Compound & Space group & Theory & Remark & Mixing energy relative to In2AsP and In2SbP in the P3m1 structure [meV per atom] \\
\hline
In6SbAs2P3 & P31m & DFT-HSE06 & doubtful: it includes the strain energy of another functional's geometry & 1.552 \\